First-principles data

* reaction NiCp(NO)* → Ni(Cp)* + NO* on Ni/Si-terminated NiSi(111) precovered with 1.9 (Cp) per nm², in-plane cell area 1.54 nm²: rev-vdW-DF2 Ni-N bond length in the transition state (breaking bond) 3.38 angstrom, magnitude of the imaginary vibrational wavenumber at the saddle point, slab kept rigid 64 cm^-1, q_Bader(ads) at the TS -2.41 e, zero-point energy correction to the forward activation energy -0.01 eV